Calculated properties

Formula, Symmetry, Case, Theory, Remark, Result
Mg6SnSiNF, F-43m, "ε_[111] = -0.8%, uniaxial", DFT-PBEsol, -, "energy relative to the unstrained cell 0.368 meV/atom; uniaxial stress, positive in tension -0.854 GPa"
Sr6Pt2Au, P-31m, -2.4% biaxial strain in the (0001) plane, PET-MAD-S 1.6 (machine-learned potential), -, "energy relative to the unstrained cell 6.721 meV/atom; mean in-plane stress, positive in tension -1.183 GPa"
BaCuO2, Cmmm, +0.8% uniaxial strain along [010], BEEF-vdW, -, "energy relative to the unstrained cell 0.567 meV/atom; uniaxial stress, positive in tension 1.547 GPa"
CeCuHf2N4, Cmcm, +0.8% biaxial strain in the (001) plane, MACE-MPA-0 (machine-learned potential), -, "energy relative to the unstrained cell 1.874 meV/atom; mean in-plane stress, positive in tension 3.028 GPa"
In3Ga3P5As, P3m1, +2% uniaxial strain along [1-100], DFT-r2SCAN, -, "energy relative to the unstrained cell 3.129 meV/atom; uniaxial stress, positive in tension 2.173 GPa"
tetragonal calcium tungstate, -, "ε_[001] = -1.5%, uniaxial", DFT-PBEsol, -, "energy relative to the unstrained cell 1.283 meV/atom; uniaxial stress, positive in tension -1.734 GPa"
SrGe2I6, C2/m, "under biaxial strain of +2% in the (001) plane, other dimensions fixed", r²SCAN+rVV10, -, "energy relative to the unstrained cell 3.045 meV/atom; mean in-plane stress, positive in tension 0.644 GPa"
zirconia, P4_2/nmc, shear strain of +0.75% between the [100] and [001] directions, DFT-PBEsol, -, energy relative to the unstrained cell 0.061 meV/atom; shear stress 0.248 GPa
Ge3Sn3Si2, Cm, "+1.5% biaxial strain in the (001) plane, other dimensions held", MACE-MPA-0 (machine-learned potential), -, "energy relative to the unstrained cell 4.195 meV/atom; mean in-plane stress, positive in tension 1.605 GPa"
In4Al2P3Sb2As, R3, -0.75% biaxial strain in the (10-10) plane, PET-OMat-S+D3(BJ) (machine-learned potential), -, "energy relative to the unstrained cell 0.962 meV/atom; mean in-plane stress, positive in tension -0.770 GPa"
TaRhAu, I4mm, "-3.6% biaxial strain in the (001) plane, other dimensions held", PET-OMat-S (machine-learned potential), -, "energy relative to the unstrained cell 70.78 meV/atom; mean in-plane stress, positive in tension -20.92 GPa"
NbSn, I4/mmm, "ε_[001] = +1.6%, uniaxial", SevenNet-0 (machine-learned potential), -, "energy relative to the unstrained cell 1.856 meV/atom; uniaxial stress, positive in tension 1.523 GPa"
TiNbO4, I-4m2, shear strain of +6.75% between the [100] and [001] directions, DFT (LDA), doubtful, energy relative to the unstrained cell 5.173 meV/atom; shear stress 2.127 GPa
Ti3Pt2NiSi3, P3m1, "+2% uniaxial deformation along [11-20], cell otherwise fixed", PET-OMat-S (machine-learned potential), -, "energy relative to the unstrained cell 5.177 meV/atom; uniaxial stress, positive in tension 5.053 GPa"
SrCuInS3, Cmcm, "-1.5% uniaxial deformation along [001], cell otherwise fixed", DFT-r2SCAN, -, "energy relative to the unstrained cell 1.555 meV/atom; uniaxial stress, positive in tension -1.474 GPa"
Cu2HgSnTe4, I-42m, "+3% biaxial strain in the (100) plane, other dimensions held", PET-MAD-S 1.6+D3(BJ) (machine-learned potential), -, "energy relative to the unstrained cell 16.23 meV/atom; mean in-plane stress, positive in tension 2.747 GPa"